Simulation summary

orthorhombic SrHgGeSe$_4$ in Ama2 by r²SCAN+rVV10 -> phonon cutoff frequency 306 cm^-1, highest long-wavelength LO phonon frequency ω$_{LO}$ 306 cm^-1, arithmetic mean of the phonon frequencies 129 cm^-1, Debye temperature from the mean lattice vibrational frequency 248 K, maximum phonon gap width Δω$_{max}$ 41 cm^-1, vibrational energy at 0 K 24.1 meV per atom
tetragonal CdBe$_4$Te$_5$ in I$\bar{4}$m2, holes by HSE06 with spin–orbit coupling -> thermoelectric power at 900 K and a carrier density of 1e+18 cm⁻³ 611 μV K⁻¹, thermoelectric power at 900 K and a carrier density of 1e+19 cm⁻³ 414 μV K⁻¹, thermoelectric power at 900 K and a carrier density of 1e+20 cm⁻³ 230 μV K⁻¹, thermoelectric power at 900 K and a carrier density of 1e+21 cm⁻³ 90 μV K⁻¹
trigonal BaMnRhO$_6$ in P312, for T = 300 K by DFT (r2SCAN) -> third-order force as a percentage of the second-order force for classical thermal displacements 15, four-phonon scattering as a percentage of all scattering of heat-carrying phonons 8, coherence contribution to lattice thermal conductivity in percent 4
monoclinic GeP, electrons in the conduction band by HSE06 with spin–orbit coupling -> thermoelectric power at 900 K and a carrier density of 1e+18 cm⁻³ -684 μV K⁻¹, thermoelectric power at 900 K and a carrier density of 1e+19 cm⁻³ -512 μV K⁻¹, thermoelectric power at 900 K and a carrier density of 1e+20 cm⁻³ -320 μV K⁻¹, thermoelectric power at 900 K and a carrier density of 1e+21 cm⁻³ -154 μV K⁻¹
orthorhombic CdAsP in I2$_1$2$_1$2$_1$ by DFT (r2SCAN) -> dominant Raman mode frequency 327 cm^-1, percentage share of the strongest Raman line in the spectrum's area 37, Raman scattering efficiency of the most intense mode 3700 ×10⁻⁹ per cm per sr, total Raman scattering efficiency S 9800 ×10⁻⁹ per cm per sr, ⟨ε$_∞$⟩ 11.00
O3-NaRhO$_2$, electrons in the conduction band by HSE06 with spin–orbit coupling -> maximum power factor divided by relaxation time at 300 K 24 ×10¹⁰ W/(m K² s), maximum power factor divided by relaxation time at 600 K 63 ×10¹⁰ W/(m K² s), maximum power factor divided by relaxation time at 900 K 93 ×10¹⁰ W/(m K² s)
Ba3In4O9 in R32, electrons by HSE06 with spin–orbit coupling -> thermoelectric power at 900 K and a carrier density of 1e+18 cm⁻³ -473 μV K⁻¹, thermoelectric power at 900 K and a carrier density of 1e+19 cm⁻³ -278 μV K⁻¹, thermoelectric power at 900 K and a carrier density of 1e+20 cm⁻³ -111 μV K⁻¹
trigonal YbI$_2$ in P$\bar{3}$m1 by r²SCAN+rVV10 -> convex hull distance ΔE$_{hull}$ 0.0 meV per atom, cohesion energy 3.46 eV/atom, density 6.05 g/cm3, ΔE$_f$ with SOC -1.687 eV/atom; vs measured: density 5.8 g/cm³ (hexagonal)